First-principles data

Task: estimate the LAK result for BaPt2As (I-42d).
Answer: calculated E_gap 0.0 eV

Q: What does MACE-MPA-0 (machine-learned potential) give for LaAg2Au2In (Imm2)?
A: The B0 is 74 GPa.

Task: estimate the LDA result for NaHS (I4/m) (+2.4% biaxial strain in the (001) plane, other dimensions held).
Answer: E_strain 3.801 meV/atom and mean in-plane stress (negative in compression) 1.438 GPa

Task: estimate the LDA result for AuSn2 (R-3m).
Answer: mean density of states in a window of roughly ±0.2 eV centred on EF 0.496 states/eV per atom and average band velocity magnitude at EF 9.553 10⁵ m/s

Task: estimate the PET-MAD-S 1.6 (machine-learned potential) result for BiAlF6 (R-3) (at 12 GPa).
Answer: wavenumber of the lowest-lying optical phonon at the Brillouin zone centre (negative if imaginary) 77.72 cm-1

Task: estimate the HSE06 result for Ba4Te3S (Pm-3m).
Answer: calculated E_gap 2.5 eV

Task: estimate the PBEsol result for Co3Ag3O4 (R-3m) (remark: not the ground state; doubtful).
Answer: wavenumber of the lowest-lying optical phonon at the Brillouin zone centre (negative if imaginary) -90.50 cm-1

Q: What does PBEsol give for Ca2RhCuGa (Imm2) (at 2 GPa)?
A: The mean density of states in a window of roughly ±0.2 eV centred on EF is 0.512 states/eV per atom.

Q: What does PBEsol give for ordered MgSe0.5S0.5 (P-4m2) (2 + 2 superlattice)?
A: The atomic volume is 24 Å³/atom.

Task: estimate the r²SCAN result for ScTiW4 (F-43m).
Answer: mean density of states in a window of roughly ±0.2 eV centred on EF 0.729 states/eV per atom

Q: What does DD-r²SCANH give for H5NCl2 (Imm2) (at 4 GPa)?
A: The calculated Eg^dir is 9.409 eV.

Task: estimate the PET-MAD-S 1.6 (machine-learned potential) result for ordered In0.25Ga0.25Al0.5P0.5Sb0.5 (Pm).
Answer: polycrystalline longitudinal sound velocity 4.820 km/s, speed of sound (shear waves, polycrystal) 2.691 km/s and Debye temperature from elastic constants 301.5 K

Task: estimate the PET-OMAD-S (machine-learned potential) result for Ti2TaAl3 (P-3m1).
Answer: B0 120 GPa

Q: What does LDA give for Sc4Al3 (P6/mmm)?
A: The ΔEf is -0.4 eV/atom.

Q: What does HSE06 give for Sc4As3S (Cmmm)?
A: The atomic volume is 20 Å³/atom.

Q: What does HSE06 give for Ga6NP4As (P3m1)?
A: The atomic volume is 19 Å³/atom.